DFT results

At the PBEsol (partly with r2SCAN force constants) + T-matrix and Boltzmann transport level, La on Ga's site in zinc-blende GaP (F-43m) (neutral, 1e20 defects/cm³) (remark: the same calculation in r2SCAN missed its lab check; from a small supercell, whose images affect the defect strongly; rough, as an atom is too loosely held to be harmonic) shows a mean phonon-defect scattering rate from the force-constant change alone (0.5 THz) of 0.44 ns⁻¹, a mean phonon-defect scattering rate from the force-constant change alone (1 THz) of 160 ns⁻¹, a mean phonon-defect scattering rate from the force-constant change alone (1.5 THz) of 27 ns⁻¹, a mean phonon-defect scattering rate from the force-constant change alone (2 THz) of 53 ns⁻¹ and a mean phonon-defect scattering rate from the force-constant change alone (3 THz) of 71 ns⁻¹. At the rev-vdW-DF2 level, gaseous Ni(C12H28NP2Te)2 (C12H28NP2Te has SMILES CC(C)P(N=P([Te-])(C(C)C)C(C)C)C(C)C) (from the crystal with space group P-1, 1 formula unit per primitive cell) shows a dipole moment of 0.00 D, a lowest harmonic wavenumber of 13 cm-1, a mean Ni-Te bond length of 2.481 Å and a mean Ni-P bond length of 2.247 Å. At the HSE06-D3//r2SCAN+rVV10 level, SiH3(NEt2) adsorbed on amorphous HfO2 with 6.7 OH per nm² (coverage 0.84 × 10¹⁴ cm⁻², molecular state) (remark: not checked against measurements; one small patch, and a learned potential made the glass) shows an adsorption energy (negative if bound) of -1.25 eV. At the CCSD(T)//ωB97X-D3(BJ) level, the gas-phase reaction between Al(CH3)2Cl and SiH3 yielding Al(CH3)2 and SiH3Cl by abstraction shows a reaction enthalpy at 298 K of 61.9 kJ/mol. According to binary-encounter-Bethe (BEB) theory on Hartree-Fock orbitals with an ωB97M-V threshold, gaseous Ga(OiPr) (name: isopropoxogallium) (remark: not checked against measurements) has a total electron-impact ionization cross section at 10 eV of 0.163 Å², a total electron-impact ionization cross section at 12 eV of 0.607 Å², a total electron-impact ionization cross section at 15 eV of 1.71 Å², a total electron-impact ionization cross section at 20 eV of 4.32 Å², a total electron-impact ionization cross section at 30 eV of 8.17 Å² and a total electron-impact ionization cross section at 50 eV of 11.5 Å². At the r2SCAN+rVV10 level, the reaction Si-O + H2O → Si-OH + H-O of one molecule with one Si-O bond in a-SiO2 (normal density, bond-switching model) (for one 1.62 Å Si–O bond chosen for its low-energy transition state, attacked Si coordinated by 4 O, leaving O by 2 Si, Si–O–Si angle 122°) (remark: the glass is a bond-switching model; the attacked bond doesn't fully break) shows a zero-point correction to the transition-state energy (relative to the free gas and the empty glass) of 0.00 eV and a zero-point correction to the reaction energy (from the free gas and the empty glass) of 0.13 eV. At the HSE06 ΔSCF on r2SCAN geometries level, a Ga atom (neighbours O at 1.80, 1.87 and 1.90 Å; H at 1.59 Å; nearest metal In at 3.03 Å; 1.59 Å from the defect) at an O vacancy holding one H (charge -1; as H on metal; the missing O was bonded to 2 In and 1 Ga; nearest metals Ga at 2.0 Å, In at 2.7 Å, In at 3.0 Å, In at 3.1 Å and In at 3.4 Å) in a-InGaZnO (In:Ga:Zn = 10:1:1) (remark: not checked against measurements; a learned potential made the glass; it may ionize in a larger cell; metals trap two of the electrons, and in HSE06 such forms are almost never as stable as charge +1; includes a lasting rearrangement of the glass; without the cell's charged background, about 0.2 eV higher per unit of positive charge) shows a core-level Ga 2p binding-energy shift (relative to its element's mean in the defect-free film) of 0.08 eV. At the RPBE//rev-vdW-DF2 level, the reaction MoOF4* + Si* → MoOF3* + SiF* on Mo(110) (remark: the saddle is mainly another motion than the bond's breaking) shows an activation barrier from the separately adsorbed reactants of 0.46 eV. At the r2SCAN-D4//ωB97X-D3(BJ) level, the gas-phase dissociative ionization e⁻ + HfOCl2 → HfOCl + Cl⁺ + 2 e⁻ (remark: not checked against measurements) shows a thermochemical threshold energy at 0 K of 17.99 eV. According to scalar-relativistic LDA, a single gas-phase pair of neutral Ga and Y atoms (state: lowest found, energy reference: free atoms) (remark: not checked against measurements) has an interaction energy (0.7 Å apart) of 582.7 eV, an interaction energy (0.8 Å apart) of 342.2 eV, an interaction energy (0.9 Å apart) of 212.6 eV, an interaction energy (1 Å apart) of 136.8 eV, an interaction energy (1.1 Å apart) of 89.35 eV and an interaction energy (1.2 Å apart) of 58.64 eV. According to CCSD(T)//ωB97X-D3(BJ), the gas-phase dissociation SiF3(OEt) → SiF2(OEt) + F (remark: not checked against measurements) has a bond dissociation energy at 0 K of 7.11 eV. At the r2SCAN + Landauer transport level, a ~10 Å melt-quenched W2N barrier between hcp Ru(0001) contacts (best of 3 small samples by total energy, bottom/middle/top order, close-packed rows ∥ close-packed rows) (remark: this method missed its lab check on sharp joins of pure metals; a learned potential made the glass) shows a specific resistance of 2.92 fΩ m², a mean electron reflection probability of 83.2 % and a Landauer conductance per area of 0.2846 ×10¹⁵ S/m². According to HSE06-D3(BJ)//r2SCAN+rVV10, a neutral Mg atom on Ga's site in GaN(0001)-(2×2):H with N adatoms (1.05 nm² supercell) (remark: r2SCAN+rVV10 missed its lab check; the dopant has lost some of that site's bonds; the polar slab has an unscreened field) has a segregation energy from the fifth atomic layer to the top atomic layer (a site that bears an adatom) (negative if favourable) of -1.36 eV. According to optB88-vdW//rev-vdW-DF2, N(CH3)2/NbSi2(10-12) (Si-terminated) (remark: the same calculation in rev-vdW-DF2 missed its lab check) has a formation energy (against CH4(g), NH3(g) and H2(g)) of 0.50 eV. At the optB88-vdW//rev-vdW-DF2 level, Zn(C2H5)(dmap) adsorbed on Cu(111) (dmap: 1-dimethylamino-2-propoxide) (remark: the same calculation in rev-vdW-DF2 missed its lab check on binding energies) shows a harmonic free energy of adsorption at 10 Pa (200 °C) of -0.30 eV, a harmonic free energy of adsorption at 10 Pa (300 °C) of -0.02 eV and a harmonic free energy of adsorption at 10 Pa (400 °C) of 0.25 eV. According to hybrid DFT (HSE06), an O vacancy with added NH near the interface of amorphous SiO2 on amorphous InGaZnO4 (1.2 Å into the a-InGaZnO4 from interface 2) (remark: one site in one model; shallow levels aren't counted; the passivant doesn't stay bonded at the defect) has a stable charge with the Fermi level at the VBM of amorphous InGaZnO4 of 2 e and a stable charge with the Fermi level at the CBM of amorphous InGaZnO4 of 0.00 e. At the scalar-relativistic Hartree-Fock level, an isolated pair of neutral Si and Y atoms (lowest electronic state found, relative to the separate atoms) (remark: not checked against measurements) shows an interaction energy (0.5 Å apart) of 1108.6 eV, an interaction energy (0.6 Å apart) of 623.3 eV, an interaction energy (0.7 Å apart) of 381.8 eV, an interaction energy (0.8 Å apart) of 251.1 eV, an interaction energy (0.9 Å apart) of 171.8 eV and an interaction energy (1 Å apart) of 117.5 eV. At the HISS level, an interstitial O2 molecule in amorphous In-Ga-Zn oxide (In:Ga:Zn = 2:1:1) (at a site beside a void where it rests at charge 0 as a triplet O2 molecule, with O bonded to no metal, and O bonded to no metal) (remark: a learned potential made the glass; not checked against measurements, and a related check on crystals missed; one site in one model) shows a transition level below conduction band (0/-2) of 0.29 eV, a transition level below conduction band (0/-1) of 0.51 eV and a transition level below conduction band (-1/-2) of 0.07 eV. According to r2SCAN+rVV10//rev-vdW-DF2, the reaction CO2* → CO* + O* on Ru(10-11) (remark: the same calculation in rev-vdW-DF2 missed its lab check) has an activation barrier from the adsorbed reactant of 0.35 eV and an energy of the transition state relative to the gas-phase reactant of -0.79 eV. At the DFT (r2SCAN) level, 4H-SiC (space group P6₃mc) with 1.56% of the C atoms replaced by Sb (7.6×10²⁰ cm⁻³) (periodic array of neutral dopants, site beside 4 Si (hexagonal), at the undoped r2SCAN lattice, site symmetry 3m) (remark: not checked against measurements; another form is close in energy, and other methods may prefer it) shows a change from spin-orbit coupling in the Fermi level's depth in the band (undoped host with as many electrons in rigid bands) of 0.000 eV. According to ωB97M-V/SMD//B3LYP-D4, the first transition state in the aqueous cleavage of the Si-O bond of SiF3-OAs(OH)2 (a cluster model of arsenic-doped oxide) by water (helped by H3PO4) (3 further explicit waters, etchant at 1 mol/L, associative path; at this point: Si-O forms) has a Si-O Wiberg bond order (bond to the leaving group) of 0.79, an intrinsic atomic orbital charge on the central Si of 2.05 e, an intrinsic atomic orbital charge on the leaving O of -0.96 e and a Si-O Wiberg bond order (forming bond) of 0.21. According to DFT (r2SCAN), an Ta atom dissolved interstitially in amorphous Ta4N (initially placed in the largest voids and relaxed, averaged over sites) (remark: not checked against measurements; a learned potential made the glass) has a solution energy (against bulk Ta) of 0.19 eV. According to PBEsol + Landauer transport, the fcc Cu(111) / 4 atomic planes of W2N (fcc metal with ordered N in half of its octahedral holes)(001) / fcc Cu(111) junction (listed from the bottom up, matched at 10:3:10 surface cells, strained by up to 1.4%, each crystal's close-packed rows turned from the last one's by 14° then 14°, the two leads twinned) (remark: the same calculation in r2SCAN missed its lab check on sharp joins of pure metals; an idealized interface) has a specific resistance of 2.03 fΩ m², a mean electron reflection probability of 69.3 % and a Landauer conductance per area of 0.3417 ×10¹⁵ S/m². According to r2SCAN+rVV10, rutile TiO2 with 1 Si for Ti in 8 formula units ((110) film clamped to the lattice of SnO2, space group P1) (remark: not checked against measurements; for one orientation of the dopants) has a share of O in the valence band edge of 0.98, a share of Ti in the conduction band edge of 0.92 and a share of O in the conduction band edge of 0.08. According to rev-vdW-DF2//r2SCAN+rVV10, H2S adsorbed on bare bixbyite-structured Y2O3(111) (coverage 0.52 × 10¹⁴ cm⁻², molecular state) (remark: not checked against measurements; at best metastable, as a reacted form is lower in r2SCAN+rVV10) has an adsorption energy (negative if bound) of -0.35 eV. At the r2SCAN+rVV10 level, ethylenediamine adsorbed on hydroxylated α-Al2O3(0001), with 15.3 bridging OH per nm² (coverage 0.73 × 10¹⁴ cm⁻², molecular state) shows a shortest hydrogen bond (O-H···N, from the surface's H to the acceptor) of 1.90 Å. At the HSE06 on r2SCAN geometries level, an O atom (bonded to 1 In, 1 Ga and 2 Zn at 1.91 to 2.37 Å) in a-InGaZnO4 (cooling rate 270 K/ps) (no defects, quench #4) (remark: such values missed their lab check; a learned potential made the glass) shows a quadrupole coupling C_Q of ¹⁷O of 5.63 MHz. According to scalar-relativistic PBE0, a single gas-phase pair of neutral Ti and Ta atoms (state: lowest found, energy reference: free atoms) (remark: not checked against measurements) has an interaction energy (0.3 Å apart) of 9007.8 eV, an interaction energy (0.35 Å apart) of 5999.9 eV, an interaction energy (0.4 Å apart) of 4092.3 eV, an interaction energy (0.45 Å apart) of 2848.4 eV, an interaction energy (0.5 Å apart) of 2033.7 eV and an interaction energy (0.6 Å apart) of 1106.7 eV. At the transition-state theory on r2SCAN+rVV10 level, the reaction O-[C3H9Si]* + Hf(NMe2)4 → O-Hf(NMe2)3* + [C3H9Si]NMe2 (Hf(NMe2)4 = tetrakis(dimethylamido)hafnium) at a full inhibitor layer of (dimethylamino)trimethylsilane (bound by SiMe3(NMe2) + H* → SiC3H9* + C2H7N; 2.7 per nm²) on amorphous WO3 with 4.1 OH per nm² (a model of tungsten's native oxide) (1.46 nm² cell, gas at 10 Pa) (remark: not checked against measurements; a lower path may exist; a surface atom is drawn up, over an unknown barrier; an unconfirmed saddle; one patch of a glass that a learned potential made; with estimated vibrations) shows a log10 of the net rate per site in s⁻¹, ignoring competing reactions (150 °C) of -28.8, a log10 of the net rate per site in s⁻¹, ignoring competing reactions (250 °C) of -24.4 and a log10 of the net rate per site in s⁻¹, ignoring competing reactions (350 °C) of -21.4. At the r2SCAN+rVV10 level, an m-Hf0.5Zr0.5O2 (111) slab in vacuum (P21/c, 8 cation layers) (bare, with alternating planes of hafnium and zirconium) (remark: not checked against measurements) shows a surface energy (mean of both faces) of 1.64 J/m2, an energy relative to the bulk monoclinic (P21/c) phase of 314.2 meV per cation and a magnitude of the difference between its faces' vacuum levels of 0.02 eV. According to DFT (r2SCAN), GaAs:Si (F-43m, N_Si = 3.4×10²⁰ cm⁻³, 1.56% of Ga sites) (without spin-orbit coupling, periodic arrangement of neutral dopant atoms, undoped bulk r2SCAN cell dimensions) (remark: not checked against measurements; the sampled k-points may miss some valleys) has a Fermi level above the conduction band edge of 0.633 eV. At the PBEsol + Boltzmann transport with a constant mean free path level, LuAuGe (No. 186) (r2SCAN-relaxed structure) (remark: the same calculation in r2SCAN missed its lab check; the mean Hall coefficient's sign depends on the scattering that is assumed) shows an ordinary weak-field Hall coefficient at 295 K (negative if electron-like) (field along a) of -65.4 ×10⁻¹⁰ m³/C, an ordinary weak-field Hall coefficient at 295 K (negative if electron-like) (field along c) of -15.3 ×10⁻¹⁰ m³/C and an ordinary weak-field Hall coefficient at 295 K (negative if electron-like) (averaged over directions) of -48.7 ×10⁻¹⁰ m³/C.